First-principles data

- interstitial H in amorphous InGaZnO4 of low density (5.53 g/cm³), charge -1, as a hydroxyl whose O is bonded to Ga at 1.84 Å, Zn at 1.97 Å, with the next O 1.92 Å from H: r2SCAN meta-GGA (remark: a learned potential made the glass; this method's wavenumbers just missed their lab check) ω(O-H), harmonic stretch 3573 1/cm, O-H bond length 0.974 Å, net atomic charge of H from Bader analysis 0.62 e